According to r²SCANh, SiTeS in C2/m has a magnetic moment of 0.00 μB per atom.

At the r2SCAN level, Sr₃Al₃N₅ in P-1 shows a magnetic moment of 0.00 μB per atom.

According to r2SCAN, AlGe in P2₁/c has a magnetic moment of 0.00 μB per atom.

According to PBE0, Ba2Hf7O16 in R-3 has a magnetic moment of 0.00 μB per atom.

According to HSEsol, CuCd₂GaTe₄ in I-42m has a magnetic moment of 0.00 μB per atom.

According to r²SCAN+rVV10, GeSbS in P-1 has a magnetic moment of 0.00 μB per atom.

According to HSE06+D3, P in P-1 has a magnetic moment of 0.00 μB per atom.

At the rev-vdW-DF2 level, Ta₂NbWS₈ in Imm2 shows a magnetic moment of 0.00 μB per atom.

At the r2SCAN level, SnS2 in P42/mnm shows a magnetic moment of 0.00 μB per atom.

According to r²SCAN+rVV10, ordered GeTe₀.₂₅Se₀.₇₅ in Pmn2₁ has a magnetic moment of 0.00 μB per atom.

At the r2SCAN level, L12 NiPt₃ shows a magnetic moment of 0.00 μB per atom.

According to r²SCAN+U, Rb₂NaCuF₆ in Fm-3m has a magnetic moment of 0.00 μB per atom.

According to r2SCAN, Sr₅Tl₃ in I4/mcm has a magnetic moment of 0.00 μB per atom.

At the r²SCAN+rVV10 level, Ga2AlN3 in Imm2 shows a magnetic moment of 0.00 μB per atom.

According to r²SCAN+rVV10, Li₄Hg₃Pb in P4/mmm has a magnetic moment of 0.00 μB per atom.

According to r2SCAN, MgPd₆Cu₂ in P4₂/mnm has a magnetic moment of 0.00 μB per atom.